DFT results

crystal; method; remark; vacuum WF of the gate electrode with the dielectric removed [eV]; work of separation W_sep without relaxation [J/m^2]
BaHf on amorphous ZrO2; r²SCAN; a learned potential made the glass; 2.44; 2.73